DFT results

Formula  Symmetry  Method  Remark  Result
Ba2AgC  P-1, triclinic  r²SCAN  -  maximum local magnetic moment 0.02 μ_B; saturation magnetisation μ_0M_s 0.00 T; absolute DOS spin polarization at EF 0.00 %
Ba2La2NiAs4  P21/c, monoclinic  r²SCAN  the magnetic order is undecided  maximum local magnetic moment 0.18 μ_B; saturation magnetisation μ_0M_s 0.01 T; absolute DOS spin polarization at EF 36 %; lowest energy among non-FM spin configurations, referenced to FM 0.0 meV per magnetic atom
Sr5V6O18  Pc  r²SCAN  -  maximum local magnetic moment 1.06 μ_B; saturation magnetisation μ_0M_s 0.00 T; lowest energy among non-FM spin configurations, referenced to FM -9 meV per magnetic atom
Co4Al3Ge  Im-3m, cubic  r²SCAN  -  maximum local magnetic moment 0.76 μ_B; saturation magnetisation μ_0M_s 0.00 T; absolute DOS spin polarization at EF 0.00 %; lowest energy among non-FM spin configurations, referenced to FM -11 meV per magnetic atom
MoFe3Al6Si2  P4/mmm, tetragonal  r²SCAN  -  maximum local magnetic moment 1.24 μ_B; saturation magnetisation μ_0M_s 0.00 T; absolute DOS spin polarization at EF 0.00 %; lowest energy among non-FM spin configurations, referenced to FM -76 meV per magnetic atom
CrFe3As3  C2/m  r²SCAN+rVV10  -  maximum local magnetic moment 2.92 μ_B; saturation magnetisation μ_0M_s 0.00 T; absolute DOS spin polarization at EF 0.00 %; lowest energy among non-FM spin configurations, referenced to FM -89 meV per magnetic atom
MnCo2Al4  R-3m, rhombohedral  r²SCAN  -  maximum local magnetic moment 3.17 μ_B; saturation magnetisation μ_0M_s 0.00 T; absolute DOS spin polarization at EF 0.00 %; lowest energy among non-FM spin configurations, referenced to FM -15 meV per magnetic atom
Co2Te3  C2/m, monoclinic  r²SCAN+rVV10  -  maximum local magnetic moment 1.58 μ_B; saturation magnetisation μ_0M_s 0.00 T; absolute DOS spin polarization at EF 0.00 %; lowest energy among non-FM spin configurations, referenced to FM -41 meV per magnetic atom
Mn2As2Se5  P63/mmc  r²SCAN+rVV10  -  maximum local magnetic moment 4.29 μ_B; saturation magnetisation μ_0M_s 0.00 T; lowest energy among non-FM spin configurations, referenced to FM -87.2 meV per magnetic atom
Tl3Lu2CuCd3Zn3Mn2S13  Cm  r²SCAN  -  maximum local magnetic moment 4.16 μ_B; saturation magnetisation μ_0M_s 0.00 T; lowest energy among non-FM spin configurations, referenced to FM -104 meV per magnetic atom
TaMoCo4ZnGa  P4/mmm, tetragonal  r²SCAN  -  maximum local magnetic moment 1.14 μ_B; saturation magnetisation μ_0M_s 0.46 T; absolute DOS spin polarization at EF 99 %; lowest energy among non-FM spin configurations, referenced to FM 99.6 meV per magnetic atom
CoSbF6  P-3  r²SCAN+U+rVV10  -  maximum local magnetic moment 2.66 μ_B; saturation magnetisation μ_0M_s 0.00 T; lowest energy among non-FM spin configurations, referenced to FM -12.4 meV per magnetic atom